Task: estimate the DD-PBE0 on HSE06 geometries result for Ti on Hf's site in HfO2 (space group Pca21) (charge -2, spin 1, about C1 symmetry, nucleus: Hf with 7 O at 2.06 to 2.28 Å, 3.51 Å from the atom with the most spin) (remark: the electron may be partly the host's own).
Answer: integrated spin magnetization in the atom's Voronoi volume 0.003 electrons